Task: estimate the G0W0 from r2SCAN result for CsBaF3 (Pnma, #62).
Answer: minimum direct band gap E_g (G0W0 on r2SCAN) 9.48 eV and energy difference between the lowest direct and fundamental quasiparticle gaps (G₀W₀, r²SCAN starting point) 0.00 eV

Q: What does G0W0 from r2SCAN give for trimagnesium diphosphide (P-3m1, #164) (start: r²SCAN)?
A: The minimum direct band gap E_g (G0W0 on r2SCAN) is 3.04 eV and the energy difference between the lowest direct and fundamental quasiparticle gaps (G₀W₀, r²SCAN starting point) is 0.76 eV.
In the lab, Mg3P2 (Ia-3) shows a band gap of 1.6 eV (approximate value).

Task: estimate the G0W0 from r2SCAN result for Hf2SnO6 (Pnnm) (start: r²SCAN).
Answer: minimum direct band gap E_g (G0W0 on r2SCAN) 5.36 eV and energy difference between the lowest direct and fundamental quasiparticle gaps (G₀W₀, r²SCAN starting point) 0.00 eV

Task: estimate the G0W0 from r2SCAN result for SnTa2MoS6 (P6322, #182) (start: r²SCAN).
Answer: minimum direct band gap E_g (G0W0 on r2SCAN) 1.04 eV and energy difference between the lowest direct and fundamental quasiparticle gaps (G₀W₀, r²SCAN starting point) 0.11 eV